We ran r2SCAN+SOC on Au<sub>2</sub>Cu<sub>3</sub>In in P-6m2 (remark: doubtful: it includes the strain energy of another functional's geometry) and found that its formation enthalpy is 0.1 eV/atom. When Zr2AuAg in P4/mmm (on the lattice of Zr2AuZn) is calculated with AM05, the electronic density of states near the Fermi level (within about 0.2 eV) is 1.032 states/eV per atom and the average v<sub>F</sub> is 4.575 10⁵ m/s. We ran SevenNet-0 (machine-learned potential) on wolframite-type ScTaO<sub>4</sub> ((010)-plane biaxial strain: +1.5%, cell clamped out of plane) and found that its elastic strain energy is 6.700 meV per atom and its ⟨σ<sub>∥</sub>⟩ (tension positive) is 5.804 GPa. When ordered Mg<sub>1.5</sub>Zn<sub>1.5</sub>Y<sub>2</sub>Mn in I4/mmm is calculated with DFT-PBEsol, the volume per atom is 21 Å3/atom.